Simulation summary

At the DFT-r2SCAN level, F at the P position in zinc-blende BP (space group No. 216) (defect charge -1, 1 unpaired spin, with off-site relaxation of F) shows an on-site force constant of F along the softest direction of 3.5 eV/Å², an on-site force constant of F along the intermediate principal axis of 3.7 eV/Å² and a largest eigenvalue of the on-site force-constant matrix of F of 26.8 eV/Å².